Compound, System, Method, Remark, Result
Zn_Hf near the a-HfO2/a-InGa3Zn2O8 interface, "a-HfO2 side, 1.3 Å from interface 2, site with 6 O nearest neighbors", r2SCAN, one site in one model; a metastable level in HSE06; not converged with the cell's size; the same calculation in HSE06 missed its lab check, -1/-2 CTL referenced to the VBM of amorphous InGa3Zn2O8 0.57 eV
interstitial gallium near the interface between amorphous Al2O3 and the underlying amorphous InGa3Zn2O8, "6.8 Å into the amorphous InGa3Zn2O8 from interface 1, bonded to 4 O at charge +3, bonded to 1 In + 3 O at charge +1", r2SCAN, one site in one model; one charge is only metastable; includes a wider rearrangement of the stack; not converged with the cell's size; the same calculation in HSE06 missed its lab check, +3/+2 CTL referenced to the VBM of amorphous InGa3Zn2O8 3.22 eV